Simulation summary

crystal; symmetry; system; method; result; lab value
tetragonal HfO2(100) slab; -; 8.9 Å thick; PBE0@PBE; calculated energy band gap 5.64 eV; bulk HfO2 (amorphous): band gap = 5.7 eV (electron energy loss spectroscopy)
Tl2Ga2SeTe3; Fmm2; neutral Te vacancy (site 2 of 2), 32-atom cell, from the pure elements; PBEsol; ΔEf 1.88 eV; -